Computed values

* C1 N1 Rb1 [Pmmn, No. 59]: r2SCAN meta-GGA harmonic mean of the directional hole effective masses 3.647 m₀
* Al1 Ga1 Sr1 Zn2 [Imm2, No. 44]: HSE06 hybrid DFT (remark: doubtful: it includes the strain energy of another functional's geometry) formation energy from the elements -0.32 eV per atom
* F6 O2 P1 Sb1 [P-1, No. 2]: SevenNet-l3i5+D3(BJ) (machine-learned potential) lowest zone-centre optic mode frequency (negative when imaginary) 30.08 cm-1
* Au1 La1 Pt1 Zn1 [R3m, No. 160]: BEEF-vdW density of states within about 0.2 eV of the Fermi energy 0.457 states/eV per atom, average Fermi velocity 6.053 10⁵ m/s